DFT results

Crystal	Symmetry	Functional	Result
RbLaSi(CN2)4	I-4	r²SCAN	electron band mass 7.30 mₑ
fluor-topaz (Al2SiO4F2)	-	r²SCAN	m*h,∥c 1.8 mₑ; hole mass along the a-axis 3.3 mₑ; mh* (∥ b) 6.2 mₑ